Calculated properties

optB86b-vdW predicts that a parallel bilayer of BN in Ab Ab stacking (bottom-up stacking notation, uppercase anions) (remark: not checked against measurements; sensitive to the choice of valence shells) has an energy relative to Ab Bc stacking of 27.53 meV per unit cell and an interlayer spacing d (between the facing atomic planes) of 3.546 Å.